[AM05] Nb2VAu2 [I4/mmm]: electronic density of states near the Fermi level (within about 0.4 eV) = 0.743 states/eV per atom
[DFT (r2SCAN)] rock-salt indium phosphide [Fm3̄m], Si atom occupying an In lattice site (Si_In), sublattice concentration 1/16: electronic density of states near the Fermi level (within about 0.4 eV) = 0.441 states/eV per atom
[r2SCAN+rVV10] Ag3SnSe3 [R-3], neutral Se-on-Sn antisite, 28-atom cell: electronic density of states near the Fermi level (within about 0.4 eV) = 0.247 states/eV per atom
[MVS] trigonal Ti₄Si₂CN [P3̄m1]: electronic density of states near the Fermi level (within about 0.4 eV) = 0.393 states/eV per atom